Simulation summary

ordered Ta0.5Nb1.5O5 (space group Pm) | r2SCAN | mixing energy relative to Ta2O5 and Nb2O5 in the Pbam structure 0.749 meV atom⁻¹
TaNbO5 (space group Pmc21) | r2SCAN | mixing energy relative to Ta2O5 and Nb2O5 in the Pbam structure 1.397 meV atom⁻¹
Ta3NbO10 (space group Pm) | LDA (remark: doubtful: it includes the strain energy of another functional's geometry) | mixing energy relative to Ta2O5 and Nb2O5 in the Pbam structure 0.750 meV atom⁻¹